Calculated properties

r²SCAN+rVV10 gives Bi5Se5S2 [#12] a C44 of 9.9 GPa, a C55 of 14.0 GPa, a C66 of 23.0 GPa, a C15 of 1.4 GPa, a C25 of -1.4 GPa and a C35 of -3.0 GPa.

DFT-r2SCAN predicts that SrLaGa2 [#11] has a C44 of 34.0 GPa, a C55 of 18.9 GPa, a C66 of 25.1 GPa, a C15 of -5.4 GPa, a C25 of -0.9 GPa and a C35 of 1.8 GPa.